Computed values

| Compound | Space group | Method | HSE06 Rashba fraction of the VBM spin texture [%] |
|---|---|---|---|
| TlBiO2 | Pm | HSE06 with spin-orbit coupling | 57 |
| (NH4)3Pb3BiTe4F4 | #156 | HSE06 with spin-orbit coupling | 100 |